Simulation summary

Within r²SCAN, Rh$_{6}$CuIn$_{5}$ in Cmmm, orthorhombic is found to have a D$_{calc}$ of 10.98 g/cm^3, a decomposition energy (negative if stable) of -15 meV atom⁻¹, a cohesion energy of 4.49 eV atom⁻¹ and a DOS at the Fermi level of 0.21 per eV per atom.